Calculated properties

Task: estimate the transition-state theory on r2SCAN+rVV10 result for the reaction [CHO2]* + Ru(EtCp)2 → EtCp* + [CHO2]Ru(EtCp) (Ru(EtCp)2 = bis(ethylcyclopentadienyl)ruthenium) at a full inhibitor layer of HCOOH (bound by HCOOH + OH* → CHO2* + H2O; 1.4 per nm²) on methylated a-SiO₂ (SiOCH model) with 2.8 Si-CH₃ and 1.4 OH per nm² (1.45 nm² cell, gas at 10 Pa) (remark: not checked against measurements; from a constrained structure, not a true saddle; one patch of a glass that a learned potential made; the slab may have a lower form; with estimated vibrations).
Answer: Arrhenius activation energy of the reaction from the adsorbed state (250 °C) 3.35 eV, log10 of the prefactor of the reaction from the adsorbed state in s⁻¹ (250 °C) 13.2, log10 of the rate constant of the reaction from the adsorbed state in s⁻¹ (250 °C) -19.0, log10 of the reverse rate constant in s⁻¹ (250 °C) 2.4 and log10 of the reaction probability per collision (250 °C) -31.8

Q: What does transition-state theory on r2SCAN+rVV10 give for the reaction HfCl4 → HfCl3* + Cl* at a full inhibitor layer of (dimethylamino)trimethylsilane (bound by SiMe3(NMe2) → SiC5H14N* + ½ H2; 2.0 per nm²), less one molecule per cell, on bare molybdenum(110) (1.54 nm² cell, gas at 10 Pa) (remark: not checked against measurements; with estimated vibrations)?
A: The Arrhenius activation energy of the reaction from the adsorbed state (250 °C) is 0.16 eV, the log10 of the prefactor of the reaction from the adsorbed state in s⁻¹ (250 °C) is 13.1, the log10 of the rate constant of the reaction from the adsorbed state in s⁻¹ (250 °C) is 11.6, the log10 of the reverse rate constant in s⁻¹ (250 °C) is 11.7 and the log10 of the forward rate per site in s⁻¹, ignoring the reverse reaction (250 °C) is 4.1.

Task: estimate the transition-state theory on rev-vdW-DF2//r2SCAN+rVV10 result for the reaction BuCN → C5H8N* + H* (by C-H scission; BuCN = pentanenitrile) on bare tungsten(110) (1.13 nm² cell, gas at 10 Pa) (remark: this method missed its lab check on sticking probabilities).
Answer: Arrhenius activation energy of the reaction from the adsorbed state (250 °C) 0.62 eV, log10 of the rate constant of the reaction from the adsorbed state in s⁻¹ (250 °C) 6.4, log10 of the reverse rate constant in s⁻¹ (250 °C) 4.0 and log10 of the reaction probability per collision (250 °C) 0.0

Q: What does transition-state theory on r2SCAN+rVV10 give for the reaction CoCp2 → C10H9Co* + H* (by C-H scission; CoCp2 = bis(cyclopentadienyl)cobalt) at a full inhibitor layer of acetic acid (bound by AcOH → C2H3O2* + ½ H2; 6.7 per nm²), less one molecule per cell, on bare Cu(111) (1.48 nm² cell, gas at 10 Pa) (remark: not checked against measurements; the inhibitors move aside, over an unknown barrier; with estimated vibrations)?
A: The Arrhenius activation energy of the reaction from the adsorbed state (250 °C) is 1.78 eV, the log10 of the prefactor of the reaction from the adsorbed state in s⁻¹ (250 °C) is 11.2, the log10 of the rate constant of the reaction from the adsorbed state in s⁻¹ (250 °C) is -5.9, the log10 of the reverse rate constant in s⁻¹ (250 °C) is 7.8 and the log10 of the reaction probability per collision (250 °C) is -15.7.

Q: What does transition-state theory on r2SCAN+rVV10 give for the reaction HfCl4 → HfCl3* + Cl* at a full inhibitor layer of bis(dimethylamino)dimethylsilane (bound by SiMe2(NMe2)2 → SiC6H17N2* + ½ H2; 1.9 per nm²) on bare ruthenium(0001) (1.57 nm² cell, gas at 10 Pa) (remark: not checked against measurements; an unconfirmed saddle; the inhibitors move aside, over an unknown barrier; with estimated vibrations)?
A: The Arrhenius activation energy of the reaction from the adsorbed state (250 °C) is 0.18 eV, the log10 of the prefactor of the reaction from the adsorbed state in s⁻¹ (250 °C) is 13.1, the log10 of the rate constant of the reaction from the adsorbed state in s⁻¹ (250 °C) is 11.4, the log10 of the reverse rate constant in s⁻¹ (250 °C) is 4.5 and the log10 of the forward rate per site in s⁻¹, ignoring the reverse reaction (250 °C) is 4.1.

Task: estimate the transition-state theory on optB88-vdW//r2SCAN+rVV10 result for the reaction RuCpEt(CO)2 → RuC9H10O2* (in which the surface's Si-N bond parts; RuCpEt(CO)2 = dicarbonyl(cyclopentadienyl)(ethyl)ruthenium) at a full inhibitor layer of acetic acid (bound by AcOH + NH2* → C2H3O2* + NH3; 4.3 per nm²), less one molecule per cell, on amorphous Si₃N₄ film surface with NH₂ and NH site densities of 4.3 and 4.3 nm⁻², respectively (1.16 nm² cell, gas at 10 Pa) (remark: not checked against measurements; its edge-sharing tetrahedra may be unusually reactive; one patch of a glass that a learned potential made; the slab has a lower form; with estimated vibrations).
Answer: Arrhenius activation energy of the reaction from the adsorbed state (250 °C) 1.49 eV, log10 of the rate constant of the reaction from the adsorbed state in s⁻¹ (250 °C) -3.3, log10 of the reverse rate constant in s⁻¹ (250 °C) -0.6 and log10 of the forward rate per site in s⁻¹, ignoring the reverse reaction (250 °C) -8.3

Task: estimate the transition-state theory on rev-vdW-DF2//r2SCAN+rVV10 result for the reaction O-H* + HfCl4 → O-HfCl3* + HCl on amorphous Ta2O5 with 4.7 OH per nm² (1.27 nm² cell, gas at 10 Pa) (remark: this method missed its lab check on sticking probabilities; a lower path may exist; one patch of a glass that a learned potential made; the slab has a lower form; with estimated vibrations).
Answer: Arrhenius activation energy of the reaction from the adsorbed state (250 °C) 0.58 eV, log10 of the rate constant of the reaction from the adsorbed state in s⁻¹ (250 °C) 8.0, log10 of the reverse rate constant in s⁻¹ (250 °C) 9.0 and log10 of the reaction probability per collision (250 °C) 0.0

Task: estimate the transition-state theory on ωB97M-V//r2SCAN+rVV10 result for the reaction O-H* + SiHCl3 → O-SiHCl2* + HCl on amorphous Si₂N₂O slab bearing NH₂ (1.7 nm⁻²), OH (3.4 nm⁻²) and NH (3.4 nm⁻²) (1.18 nm² cell, gas at 10 Pa) (remark: r2SCAN+rVV10 missed its lab check on sticking probabilities; includes a surface proton's move; its edge-sharing tetrahedra may be unusually reactive; one patch of a glass that a learned potential made; the slab has a lower form).
Answer: Arrhenius activation energy of the reaction from the adsorbed state (250 °C) 0.28 eV and log10 of the rate constant of the reaction from the adsorbed state in s⁻¹ (250 °C) 9.8

Q: What does transition-state theory on ωB97M-V//r2SCAN+rVV10 give for the reaction C2H5O* + H2 → C2H6O + H* at a full inhibitor layer of iodoethane (bound by EtI + H* → C2H5* + HI; 4.5 per nm²) on amorphous Al2O3 with 7.2 OH per nm² (1.11 nm² cell, gas at 10 Pa) (remark: r2SCAN+rVV10 missed its lab check on layers' densities and losses; a lower path may exist; one patch of a glass that a learned potential made; the slab has a lower form)?
A: The Arrhenius activation energy of the reaction from the adsorbed state (250 °C) is 1.85 eV, the log10 of the rate constant of the reaction from the adsorbed state in s⁻¹ (250 °C) is -7.8, the log10 of the reverse rate constant in s⁻¹ (250 °C) is 12.0 and the log10 of the reaction probability per collision (250 °C) is -20.4.

Q: What does transition-state theory on rev-vdW-DF2//r2SCAN+rVV10 give for the reaction O-H* + HfI4 → O-HfI3* + HI at a full inhibitor layer of (dimethylamino)trimethylsilane (bound by SiMe3(NMe2) + H* → SiC3H9* + C2H7N; 2.5 per nm²), less one molecule per cell, on amorphous HfO2 with 6.7 OH per nm² (1.19 nm² cell, gas at 10 Pa) (remark: not checked against measurements; a higher saddle may lie on the way; a lower path may exist; from a constrained structure, not a true saddle; one patch of a glass that a learned potential made; the rate leaves out the wait in a deeper state, so may be far too fast; the top may be a constrained point on the way into the layer; with estimated vibrations)?
A: The Arrhenius activation energy of the reaction from the adsorbed state (250 °C) is 0.67 eV, the log10 of the rate constant of the reaction from the adsorbed state in s⁻¹ (250 °C) is 7.0, the log10 of the reverse rate constant in s⁻¹ (250 °C) is -0.8 and the log10 of the reaction probability per collision (250 °C) is -3.6.

Task: estimate the transition-state theory on optB88-vdW//r2SCAN+rVV10 result for the reaction O-H* + HfCl4 → O-HfCl3* + HCl on amorphous TiO2 with 4.1 OH per nm² (1.46 nm² cell, gas at 10 Pa) (remark: r2SCAN+rVV10 missed its lab check on sticking probabilities; one patch of a glass that a learned potential made; with estimated vibrations).
Answer: Arrhenius activation energy of the reaction from the adsorbed state (250 °C) 0.45 eV, log10 of the rate constant of the reaction from the adsorbed state in s⁻¹ (250 °C) 8.7, log10 of the reverse rate constant in s⁻¹ (250 °C) 10.7 and log10 of the reaction probability per collision (250 °C) 0.0

Q: What does transition-state theory on r2SCAN+rVV10 give for the reaction [C4H9S]* + HfCl4 → Cl* + [C4H9S]HfCl3 at a full inhibitor layer of butanethiol (bound by BuSH → C4H9S* + ½ H2; 5.6 per nm²), less one molecule per cell, on pristine (100) surface of TiN (1.78 nm² cell, gas at 10 Pa) (remark: not checked against measurements; from a constrained structure, not a true saddle; the constraint may raise the top; the products lie above the transition state; the reference layer relaxed to a lower form; with estimated vibrations)?
A: The Arrhenius activation energy of the reaction from the adsorbed state (250 °C) is 0.84 eV, the log10 of the prefactor of the reaction from the adsorbed state in s⁻¹ (250 °C) is 11.6, the log10 of the rate constant of the reaction from the adsorbed state in s⁻¹ (250 °C) is 3.5 and the log10 of the reaction probability per collision (250 °C) is -10.9.

Q: What does transition-state theory on r2SCAN+rVV10 give for the reaction Si-H* + SiMe3(NMe2) → Si-SiMe3* + HNMe2 (SiMe3(NMe2) = (dimethylamino)trimethylsilane) on Si(110):H with one Si–H bond per top-layer atom (1.25 nm² cell, gas at 10 Pa) (remark: this method missed its lab check on sticking probabilities; a higher saddle may lie on the way; the saddle covers only part of the step)?
A: The Arrhenius activation energy of the reaction from the adsorbed state (250 °C) is 1.79 eV, the log10 of the prefactor of the reaction from the adsorbed state in s⁻¹ (250 °C) is 10.1, the log10 of the rate constant of the reaction from the adsorbed state in s⁻¹ (250 °C) is -7.1, the log10 of the reverse rate constant in s⁻¹ (250 °C) is -1.7 and the log10 of the reaction probability per collision (250 °C) is -20.9.

Task: estimate the transition-state theory on optB88-vdW//r2SCAN+rVV10 result for the reaction O-H* + HfI4 → O-HfI3* + HI on amorphous MoO₃ with 4.1 OH/nm² (model of the native oxide on Mo) (1.46 nm² cell, gas at 10 Pa) (remark: r2SCAN+rVV10 missed its lab check on sticking probabilities; includes a rearrangement of the surface; one patch of a glass that a learned potential made).
Answer: Arrhenius activation energy of the reaction from the adsorbed state (250 °C) 0.58 eV and log10 of the rate constant of the reaction from the adsorbed state in s⁻¹ (250 °C) 8.0

Q: What does transition-state theory on optB88-vdW//r2SCAN+rVV10 give for the reaction O-H* + Ru(tmm)(CO)3 → O-Ru(CO)3(tmm·H)* (Ru(tmm)(CO)3 = tricarbonyl(trimethylenemethane)ruthenium) at a full inhibitor layer of bis(dimethylamino)dimethylsilane (bound by SiMe2(NMe2)2 + H* → SiC4H12N* + C2H7N; 2.3 per nm²) on hydroxylated monoclinic ZrO₂ (1̄11) surface with a bridging OH density of 4.5 nm⁻² (1.33 nm² cell, gas at 10 Pa) (remark: not checked against measurements; from a constrained structure, not a true saddle; other bonds change too; the reference layer relaxed to a lower form; with estimated vibrations)?
A: The Arrhenius activation energy of the reaction from the adsorbed state (250 °C) is 4.56 eV, the log10 of the rate constant of the reaction from the adsorbed state in s⁻¹ (250 °C) is -30.7 and the log10 of the reaction probability per collision (250 °C) is -44.6.

Task: estimate the transition-state theory on ωB97M-V//r2SCAN+rVV10 result for the reaction O-H* + MoF6 → O-MoF5* + HF on amorphous WO₃, OH coverage 4.1 nm⁻² (native WOx model) (1.46 nm² cell, gas at 10 Pa) (remark: r2SCAN+rVV10 missed its lab check on sticking probabilities; an upper limit; one patch of a glass that a learned potential made; with estimated vibrations).
Answer: Arrhenius activation energy of the reaction from the adsorbed state (250 °C) 0.90 eV, log10 of the rate constant of the reaction from the adsorbed state in s⁻¹ (250 °C) 2.2 and log10 of the reaction probability per collision (250 °C) -9.4

Task: estimate the transition-state theory on rev-vdW-DF2//r2SCAN+rVV10 result for the reaction N-H* + HfCp(OMe)3 → N-Hf(C5H5)(OMe)2* + MeOH (HfCp(OMe)3 = (cyclopentadienyl)trimethoxohafnium) on NH₂/NH₃-terminated AlN(0001), with NH₂ on 3/4 and NH₃ on 1/4 of the topmost Al atoms (1.00 nm² cell, gas at 10 Pa) (remark: this method missed its lab check on sticking probabilities; a lower path may exist; the polar slab has an unscreened field).
Answer: Arrhenius activation energy of the reaction from the adsorbed state (250 °C) 1.32 eV, log10 of the rate constant of the reaction from the adsorbed state in s⁻¹ (250 °C) -1.6, log10 of the reverse rate constant in s⁻¹ (250 °C) 6.7 and log10 of the reaction probability per collision (250 °C) -16.9